Simulation summary

According to WC, a (0001)-oriented slab of niobium disilicide (NbSi2) (thickness: approx. 9 Å) has a computed bandgap of 0.00 eV.

At the PET-OMAD-S (machine-learned potential) level, a neutral Au-on-Li antisite (next to 4 Ga and 4 Li) in Li2AuGa in F-43m (32-atom cell, from the pure elements) shows an E_form of 0.32 eV.

At the MACE-MPA-0 (machine-learned potential) level, a neutral Ga-on-As antisite (next to 1 Ga and 3 In) in In4Ga3As7 in P1 (28-atom cell, from the pure elements) shows an E_form of 1.10 eV.

According to r2SCAN, In2GaAlSb2As2 in Cm, monoclinic (remark: doubtful: it includes the strain energy of another functional's geometry) has an alloy formation enthalpy from the Cm parent compounds In2GaAlSb4 and In2GaAlAs4 of 21.13 meV per atom.

At the PBEsol level, Sn substituting for Mn (site 1 of 2) in Mn3O4 in I41/amd (1 in 12) shows a unit cell dimension a of 5.743 Å, a lattice constant c of 9.442 Å, an average distance from the dopant site to its 4 nearest neighbors of 2.135 Å and a change in average atomic volume of 3.432 %.

According to MACE-MPA-0 (machine-learned potential), Mg3ZnSi4O12 in C2, monoclinic has a Hill-averaged shear modulus GH of 53.84 GPa, a VRH-averaged elastic modulus E of 134.8 GPa, a maximum zone-centre phonon frequency ω_max of the modelled cell of 1035 cm-1, a ν (Hill average) of 0.252, a speed of sound (longitudinal, polycrystalline) of 7.102 km s⁻¹ and a transverse sound velocity vt of the polycrystalline aggregate of 4.088 km s⁻¹.

According to PBEsol, the (100) surface of MgCdF4 in Cmmm, orthorhombic (t_film = 7.0 Å) has a surface energy per unit area of 0.58 J/m².

At the PBEsol level, the (100) surface of Ba3Al2Si2 in Immm, orthorhombic (t_film = 8.5 Å) shows a near-Fermi-level density of states (DOS, window half-width ≈ 0.2 eV) of 0.846 states/eV per atom.

According to MACE-MPA-0 (machine-learned potential), B6N3AsP2 in P31m, trigonal has a volume of 9.3 A^3/atom.

At the PBE level, Sn2GeSi5 in R3m, rhombohedral shows an elastic stiffness coefficient c33 of 144.4 GPa, an elastic stiffness coefficient c44 of 42.02 GPa, a ν (Hill average) of 0.209 and an empirical-model Hv of 7.000 GPa.

According to LDA, the (11-20) surface of AlBAs2 in R3m, rhombohedral (t_film = 16.4 Å) has a valence band maximum below the vacuum level of 4.79 eV.

According to PET-OMAD-S (machine-learned potential), Cs4SnGeI7Cl5 in P1, triclinic has a bulk modulus K of 9 GPa.

According to HSE06, Cs3BiSbBr9 in P3m1, trigonal (remark: doubtful: it includes the strain energy of another functional's geometry) has an alloy formation enthalpy from the P-3m1 parent compounds Cs3Sb2Br9 and Cs3Bi2Br9 of -0.914 meV per atom.

According to PBE+D3(BJ), the (110) surface of NaLiAl2Se4 in C2221, orthorhombic (t_film = 13.2 Å) has a valence band maximum below the vacuum level of 5.46 eV.

At the PBE level, Mn substituting for Sc in BiScO3 in R3c (1 in 6) shows a computed maximum gap around the Fermi energy of 1.043 eV and a computed energy gap between occupied and unoccupied states of 1.043 eV.

According to PBE+D4, a sheet of Bi2Sb2Se3S3 in Cm (2 layers) has a computed bandgap of 0.39 eV.

At the PBEsol level, P substituting for S in MnS in R-3m (1 in 14) shows a unit cell dimension a of 3.558 Å, a lattice constant c of 8.593 Å, an average distance from the dopant site to its 6 nearest neighbors of 2.389 Å and a change in average atomic volume of -1.538 %.

According to PBE, a (001)-oriented slab of indium (In) (~14 Å thick, outermost In replaced by Au) has an electron work function of 4.71 eV.

According to PBEsol, the (110) surface of Fe2CoPd in P4/mmm, tetragonal (t_film = 7.6 Å) has an electron work function of 4.78 eV.

At the LDA level, the In_Zn defect (site 2 of 3) in MgZn3O4 in P3m1, trigonal (with 16.7% indium) (remark: doubtful) shows a total magnetization of the cell of 0.137 μ_B and a highest spin moment of any atom of 0.028 μ_B.

At the LDA level, antifluorite potassium oxide shows a computed maximum gap around the Fermi energy of 1.999 eV and a computed energy gap between occupied and unoccupied states of 1.999 eV.

According to PBE, the (10-10) surface of diiron silicide (Fe2Si) in P-3m1, trigonal (t_film = 13.6 Å) has a magnetization M of 0.94 μB per atom.

At the PBE+D3(BJ) level, the P_S defect (site 1 of 2) in GeSSe in P3m1, trigonal (with 12.5% phosphorus) shows a unit cell dimension a of 3.562 Å, a lattice constant c of 10.88 Å, an average distance from the dopant site to its 3 nearest neighbors of 2.477 Å and a change in average atomic volume of -3.994 %.

At the RPBE level, HfMoZrTi2N5 in Cm (remark: doubtful: it includes the strain energy of another functional's geometry) shows a heat of formation of -1.24 eV atom⁻¹.